DFT results

formula; symmetry; theory; result
Al2Hf6Pt; #189; r2SCAN meta-GGA; "mean Bader charge (Hf) 0.86 e; mean Bader charge (Pt) -2.53 e; mean Bader charge (Al) -1.31 e"
MgNi2O6Te; #14; r2SCAN+U; "mean Bader charge (Mg) 1.77 e; mean Bader charge (Ni) 1.33 e; mean Bader charge (Te) 3.43 e; mean Bader charge (O) -1.31 e"
Ni15Zn4Zr; #123; r2SCAN meta-GGA; "mean Bader charge (Zr) 1.56 e; mean Bader charge (Ni) -0.19 e; mean Bader charge (Zn) 0.31 e"
AsB2Cr5; #140; r2SCAN meta-GGA; "mean Bader charge (Cr) 0.72 e; mean Bader charge (B) -1.14 e; mean Bader charge (As) -1.31 e"
Y3GeC; Cmcm; r2SCAN meta-GGA; "mean Bader charge (Y) 1.54 e; mean Bader charge (Ge) -2.15 e; mean Bader charge (C) -2.38 e"
HfCo2SiC; Cmcm; r2SCAN meta-GGA; "mean Bader charge (Hf) 1.94 e; mean Bader charge (Co) -0.28 e; mean Bader charge (Si) 0.16 e; mean Bader charge (C) -1.54 e"
Ir3Ni; #187; r2SCAN meta-GGA; "mean Bader charge (Ni) 0.30 e; mean Bader charge (Ir) -0.10 e"
Al2CaPd; #63; r2SCAN meta-GGA; "mean Bader charge (Ca) 1.37 e; mean Bader charge (Pd) -3.07 e; mean Bader charge (Al) 0.85 e"
CGaMn2; #160; r2SCAN meta-GGA; "mean Bader charge (Mn) 0.80 e; mean Bader charge (Ga) -0.24 e; mean Bader charge (C) -1.36 e"
BHSe; #12; r2SCAN+rVV10; "mean Bader charge (B) 1.27 e; mean Bader charge (H) -0.64 e; mean Bader charge (Se) -0.63 e"
FInNb4O5; #123; r2SCAN meta-GGA; "mean Bader charge (In) 0.90 e; mean Bader charge (Nb) 1.59 e; mean Bader charge (O) -1.29 e; mean Bader charge (F) -0.84 e"
Ni3SiY3; #12; r2SCAN meta-GGA; "mean Bader charge (Y) 1.54 e; mean Bader charge (Ni) -1.32 e; mean Bader charge (Si) -0.68 e"